Calculated properties

the reaction HCOOH* → COOH* + H* on Ru(0001) precovered with 3.1 Me-amd per nm², 1.59 nm² cell, Me-amd: N,N'-dimethylacetamidinate | harmonic transition-state theory on rev-vdW-DF2 (remark: this method missed its lab check on clean surfaces' barriers; any barrier to entering the layer is left out) | log10 of the reactive sticking coefficient at 300 °C, neglecting site blocking by the layer: -3.1
splitting of surface-bound HI into hydrogen and iodine adatoms on the (110) face of molybdenum already carrying 3.6 PF3 per square nanometer, 1.12 nm² cell | harmonic transition-state theory on rev-vdW-DF2 (remark: this method missed its lab check on clean surfaces' barriers; any barrier to entering the layer is left out; the saddle is mainly another motion than the bond's breaking) | log10 of the reactive sticking coefficient at 300 °C, neglecting site blocking by the layer: 0.0
reaction IrCp(CO)2* → IrCp(CO)* + CO* on Ir(111) precovered with 5.6 NH per nm², 1.61 nm² cell | harmonic transition-state theory on RPBE//rev-vdW-DF2 (remark: the layer has a lower arrangement that the search missed; counts from the reactant's rearranged layer; the top may be too high, as its layer is in a higher form than the reactant's; the search may have missed a lower arrangement of the layer; may be too fast, as any rise to the separated fragments isn't counted) | log10 of the reactive sticking coefficient at 300 °C, neglecting site blocking by the layer: -8.8
reaction Rh(MeCp)(chd)* → Rh(MeCp)* + chd* on Rh(100), chd: 1,3-cyclohexadiene | harmonic transition-state theory on RPBE//rev-vdW-DF2 (remark: the path may rise further; only an estimate, as no saddle converged) | log10 of the fraction of gas-phase collisions with the surface that lead to reaction at 300 °C: -15.2